{"formula": "ordered Tl₃CdBr₁.₅Cl₃.₅", "sg": "Cm, no. 8", "case": "point defect S_Cl", "xc": "the study of a defect (r2SCAN+rVV10, against HSE06's band edges, with one trapped carrier's self-interaction removed)", "E_f(defect) at EF = (EV + EC)/2 for the most favorable chemical potentials [eV]": -0.18}
{"formula": "Ba2HfO4", "sg": "I4/mmm", "case": "N on O's site", "xc": "the study of a defect (r2SCAN, against HSE06's band edges)", "E_f(defect) at EF = (EV + EC)/2 for the most favorable chemical potentials [eV]": 1.17}
{"formula": "MgBaO₂", "sg": "P3₁21, no. 152", "case": "point defect Auᵢ", "xc": "the study of a defect (r2SCAN, against HSE06's band edges)", "E_f(defect) at EF = (EV + EC)/2 for the most favorable chemical potentials [eV]": 2.70, "Au_i formation energy (EF at midgap, elemental Au reference) [eV]": 2.70}
{"formula": "MgBeSi2As4", "sg": "I-4", "case": "Ge on As's site", "xc": "the study of a defect (r2SCAN, against HSE06's band edges, with one trapped carrier's self-interaction removed)", "E_f(defect) at EF = (EV + EC)/2 for the most favorable chemical potentials [eV]": 1.20}
{"formula": "GaMgGeN₃", "sg": "P3m1, no. 156", "case": "point defect C_N", "xc": "the study of a defect (r2SCAN, against HSE06's band edges, with one trapped carrier's self-interaction removed)", "E_f(defect) at EF = (EV + EC)/2 for the most favorable chemical potentials [eV]": 0.39}
{"formula": "wurtzite AlP", "sg": "P6₃mc, no. 186", "case": "point defect Hᵢ", "xc": "the study of a defect (r2SCAN+rVV10, against HSE06's band edges)", "E_f(defect) at EF = (EV + EC)/2 for the most favorable chemical potentials [eV]": 2.15}
{"formula": "orthorhombic GeS", "sg": "Pnma", "case": "interstitial H", "xc": "the study of a defect (r2SCAN+rVV10, against HSE06's band edges)", "E_f(defect) at EF = (EV + EC)/2 for the most favorable chemical potentials [eV]": 1.41}
{"formula": "wolframite-type TaScO₄", "case": "point defect Clᵢ", "xc": "the study of a defect (r2SCAN, against HSE06's band edges)", "E_f(defect) at EF = (EV + EC)/2 for the most favorable chemical potentials [eV]": 5.35, "Cl_i formation energy (EF at midgap, elemental Cl reference) [eV]": 4.15}
{"formula": "BeZnS₂", "sg": "I4̄2d, no. 122", "case": "point defect Li_Be", "xc": "the study of a defect (r2SCAN+rVV10, against HSE06's band edges, with one trapped carrier's self-interaction removed)", "E_f(defect) at EF = (EV + EC)/2 for the most favorable chemical potentials [eV]": -0.08}
{"formula": "ordered In₀.₅Al₀.₅Sb", "sg": "I4̄2d, no. 122", "case": "point defect Hᵢ", "xc": "the study of a defect (r2SCAN+rVV10, against HSE06's band edges)", "E_f(defect) at EF = (EV + EC)/2 for the most favorable chemical potentials [eV]": 1.75}
{"formula": "ZrMo2O8", "sg": "C2/c", "case": "interstitial Na", "xc": "the study of a defect (r2SCAN, against HSE06's band edges, with one trapped carrier's self-interaction removed)", "E_f(defect) at EF = (EV + EC)/2 for the most favorable chemical potentials [eV]": -0.77, "ΔEf of the interstitial (EF at mid-gap, μ of the pure element) [eV]": -3.82}
{"formula": "Ga₄In₂S₉", "sg": "P4̄n2, no. 118", "case": "point defect Sb_S", "xc": "the study of a defect (r2SCAN+rVV10, against HSE06's band edges)", "E_f(defect) at EF = (EV + EC)/2 for the most favorable chemical potentials [eV]": 0.42}
{"formula": "Mg₉W₁₂O₂H₂S₂₄Cl₁₆", "sg": "P3, no. 143", "case": "point defect P_S", "xc": "the study of a defect (r2SCAN+rVV10, against HSE06's band edges)", "E_f(defect) at EF = (EV + EC)/2 for the most favorable chemical potentials [eV]": 4.84}
{"formula": "Ba3Sn2Te6", "sg": "R-3c", "case": "interstitial H", "xc": "the study of a defect (r2SCAN, against HSE06's band edges, with one trapped carrier's self-interaction removed)", "E_f(defect) at EF = (EV + EC)/2 for the most favorable chemical potentials [eV]": 1.32}
{"formula": "NiGe₆₄", "sg": "R3̄m, no. 166", "case": "point defect Hᵢ", "xc": "the study of a defect (r2SCAN, against HSE06's band edges)", "E_f(defect) at EF = (EV + EC)/2 for the most favorable chemical potentials [eV]": 1.65}
{"formula": "AsI₃", "sg": "R3̄, no. 148", "case": "point defect Ge_As", "xc": "the study of a defect (r2SCAN+rVV10, against HSE06's band edges, with one trapped carrier's self-interaction removed)", "E_f(defect) at EF = (EV + EC)/2 for the most favorable chemical potentials [eV]": 0.04}